Crystal & Space group & Theory & Result \\
\hline
MgIn$_{4}$Sn$_{5}$ & P4/mmm, no. 123 & r2SCAN meta-GGA & per-atom electron population of the occupied In(5s) states 1.4; centre of gravity of the occupied In 5s states with respect to the Fermi energy -4.53 eV; per-atom electron population of the occupied In(5p) states 1.7; centre of gravity of the occupied In 5p states with respect to the Fermi energy -4.00 eV; per-atom electron population of the occupied Sn(5s) states 1.6; centre of gravity of the occupied Sn 5s states with respect to the Fermi energy -6.62 eV \\
Fr$_{2}$C$_{2}$O$_{4}$·H$_{2}$O & C2/c, no. 15 & r2SCAN meta-GGA & per-atom electron population of the occupied H(1s) states 0.4; H 1s-band center vs. VBM (occupied states) -7.40 eV; per-atom electron population of the occupied C(2p) states 1.9; C 2p-band center vs. VBM (occupied states) -6.11 eV; per-atom electron population of the occupied O(2p) states 4.8; O 2p-band center vs. VBM (occupied states) -3.15 eV \\
Ag(AsF$_{6}$)$_{2}$ & P$\bar{1}$, no. 2 & r2SCAN+rVV10 & per-atom electron population of the occupied F(2p) states 5.5; F 2p-band center vs. VBM (occupied states) -2.60 eV \\
CuAu$_{4}$Zn$_{2}$Sn & R$\bar{3}$m, no. 166 & r2SCAN meta-GGA & per-atom electron population of the occupied Sn(5s) states 1.8; centre of gravity of the occupied Sn 5s states with respect to the Fermi energy -7.10 eV; per-atom electron population of the occupied Sn(5p) states 3.0; centre of gravity of the occupied Sn 5p states with respect to the Fermi energy -3.51 eV \\
LiAcHf$_{2}$N$_{4}$ & Cmcm, no. 63 & r2SCAN meta-GGA & per-atom electron population of the occupied N(2p) states 4.2; N 2p-band center vs. VBM (occupied states) -2.33 eV \\
LaZnSi & Pmmm, no. 47 & r2SCAN meta-GGA & per-atom electron population of the occupied Si(3p) states 3.3; centre of gravity of the occupied Si 3p states with respect to the Fermi energy -2.65 eV \\
Sc$_{3}$AsTe$_{2}$ & C2/m, no. 12 & r2SCAN meta-GGA & per-atom electron population of the occupied Sc(3d) states 1.9; centre of gravity of the occupied Sc 3d states with respect to the Fermi energy -2.82 eV; per-atom electron population of the occupied As(4s) states 1.6; centre of gravity of the occupied As 4s states with respect to the Fermi energy -11.68 eV; per-atom electron population of the occupied As(4p) states 4.1; centre of gravity of the occupied As 4p states with respect to the Fermi energy -3.58 eV \\
Ca$_{2}$Rh$_{5}$GaB$_{2}$ & P4/mbm, no. 127 & r2SCAN meta-GGA & per-atom electron population of the occupied B(2p) states 2.4; centre of gravity of the occupied B 2p states with respect to the Fermi energy -4.07 eV \\
YbAm$_{2}$NbO$_{6}$ & P2$_{1}$/c, no. 14 & r2SCAN meta-GGA & per-atom electron population of the occupied Yb(5d) states 1.0; Yb 5d-band center vs. VBM (occupied states) -5.51 eV; per-atom electron population of the occupied Yb(4f) states 13.4; Yb 4f-band center vs. VBM (occupied states) -1.13 eV; per-atom electron population of the occupied Am(6d) states 1.0; Am 6d-band center vs. VBM (occupied states) -5.42 eV \\
Tb$_{4}$N$_{2}$Se$_{3}$ & C2/m, no. 12 & r2SCAN meta-GGA & per-atom electron population of the occupied Tb(5d) states 1.6; Tb 5d-band center vs. VBM (occupied states) -2.13 eV; per-atom electron population of the occupied N(2p) states 4.1; N 2p-band center vs. VBM (occupied states) -1.39 eV; per-atom electron population of the occupied Se(4p) states 4.7; Se 4p-band center vs. VBM (occupied states) -2.25 eV \\
Ba$_{2}$Cu(BO$_{3}$)$_{2}$ & C2/m, no. 12 & r2SCAN+U & per-atom electron population of the occupied O(2p) states 5.1; O 2p-band center vs. VBM (occupied states) -2.72 eV \\
TlSr(CO$_{3}$)$_{2}$ & C2/c, no. 15 & r2SCAN meta-GGA & per-atom electron population of the occupied O(2p) states 4.8; centre of gravity of the occupied O 2p states with respect to the Fermi energy -4.32 eV \\
barium iron arsenide & I4/mmm, no. 139 & r2SCAN meta-GGA & per-atom electron population of the occupied Ba(5p) states 6.0; centre of gravity of the occupied Ba 5p states with respect to the Fermi energy -14.06 eV; per-atom electron population of the occupied Fe(3d) states 6.7; centre of gravity of the occupied Fe 3d states with respect to the Fermi energy -2.91 eV; per-atom electron population of the occupied As(4s) states 1.7; centre of gravity of the occupied As 4s states with respect to the Fermi energy -11.28 eV \\
KRhSeS & R3m, no. 160 & r2SCAN meta-GGA & per-atom electron population of the occupied K(3p) states 6.0; K 3p-band center vs. VBM (occupied states) -14.46 eV; per-atom electron population of the occupied Rh(4d) states 7.9; Rh 4d-band center vs. VBM (occupied states) -2.20 eV; per-atom electron population of the occupied Se(4p) states 4.6; Se 4p-band center vs. VBM (occupied states) -3.04 eV \\
ScPd & Pm$\bar{3}$m, no. 221 & r2SCAN meta-GGA & per-atom electron population of the occupied Sc(3d) states 1.7; centre of gravity of the occupied Sc 3d states with respect to the Fermi energy -2.46 eV; per-atom electron population of the occupied Pd(4d) states 9.3; centre of gravity of the occupied Pd 4d states with respect to the Fermi energy -3.73 eV \\
PaSe$_{2}$I$_{2}$ & C2/m, no. 12 & r2SCAN+rVV10 & per-atom electron population of the occupied Pa(6d) states 2.6; per-atom electron population of the occupied Pa(5f) states 1.8; Pa 5f-band center vs. VBM (occupied states) -1.38 eV; per-atom electron population of the occupied Se(4p) states 4.1; Se 4p-band center vs. VBM (occupied states) -3.65 eV; per-atom electron population of the occupied I(5p) states 5.1 \\
C$_{6}$H$_{15}$N$_{3}$O$_{9}$ & P2$_{1}$, no. 4 & r2SCAN+rVV10 & per-atom electron population of the occupied C(2p) states 2.4; C 2p-band center vs. VBM (occupied states) -5.28 eV; per-atom electron population of the occupied H(1s) states 0.5; H 1s-band center vs. VBM (occupied states) -6.11 eV; per-atom electron population of the occupied O(2p) states 4.7; O 2p-band center vs. VBM (occupied states) -3.14 eV \\
La$_{3}$FeO$_{6}$ & Cmc2$_{1}$, no. 36 & r2SCAN+U & per-atom electron population of the occupied O(2p) states 4.8; O 2p-band center vs. VBM (occupied states) -1.75 eV \\
CaRh$_{3}$ZnGa & P$\bar{6}$m2, no. 187 & r2SCAN meta-GGA & per-atom electron population of the occupied Ga(4p) states 2.3; centre of gravity of the occupied Ga 4p states with respect to the Fermi energy -3.26 eV \\
ScFe$_{6}$Al$_{6}$ & Immm, no. 71 & r2SCAN meta-GGA & per-atom electron population of the occupied Sc(3d) states 2.0; centre of gravity of the occupied Sc 3d states with respect to the Fermi energy -2.00 eV; per-atom electron population of the occupied Fe(3d) states 6.8; centre of gravity of the occupied Fe 3d states with respect to the Fermi energy -2.41 eV; per-atom electron population of the occupied Al(3p) states 2.4; centre of gravity of the occupied Al 3p states with respect to the Fermi energy -3.51 eV \\
Cu3SbSe4 & P-43m & r2SCAN meta-GGA & per-atom electron population of the occupied Cu(3d) states 9.7; centre of gravity of the occupied Cu 3d states with respect to the Fermi energy -2.26 eV; per-atom electron population of the occupied Sb(5s) states 1.7; centre of gravity of the occupied Sb 5s states with respect to the Fermi energy -10.16 eV; per-atom electron population of the occupied Sb(5p) states 2.6; per-atom electron population of the occupied Se(4p) states 4.7 \\
SrLaIr$_{2}$Ga$_{2}$ & P$\bar{3}$m1, no. 164 & r2SCAN meta-GGA & per-atom electron population of the occupied La(5d) states 2.1; centre of gravity of the occupied La 5d states with respect to the Fermi energy -2.72 eV; per-atom electron population of the occupied La(4f) states 0.2; centre of gravity of the occupied La 4f states with respect to the Fermi energy -1.88 eV; per-atom electron population of the occupied Ir(5d) states 8.2; centre of gravity of the occupied Ir 5d states with respect to the Fermi energy -2.33 eV \\
C9H6O4Zn & P21/c & r2SCAN+rVV10 & per-atom electron population of the occupied Zn(3d) states 9.9; Zn 3d-band center vs. VBM (occupied states) -4.75 eV; per-atom electron population of the occupied H(1s) states 0.7; H 1s-band center vs. VBM (occupied states) -4.96 eV; per-atom electron population of the occupied C(2p) states 2.6; C 2p-band center vs. VBM (occupied states) -4.66 eV \\
La$_{2}$ScVO$_{6}$ & P2$_{1}$/c, no. 14 & r2SCAN+U & per-atom electron population of the occupied V(3d) states 3.1; V 3d-band center vs. VBM (occupied states) -2.27 eV; per-atom electron population of the occupied O(2p) states 4.9; O 2p-band center vs. VBM (occupied states) -3.74 eV \\